Computed values

rVV10 gives Zr2SnMoTe8 [P2/m] (remark: not the ground state) a mean distance from Mo to its 8 nearest neighbours of 3.066 Å and a mean distance from Sn to its 8 nearest neighbours of 3.234 Å.
r2SCAN+D3(BJ) gives ordered W0.5Mo0.5Te2 [#11] a mean distance from Mo to its 8 nearest neighbours of 2.784 Å.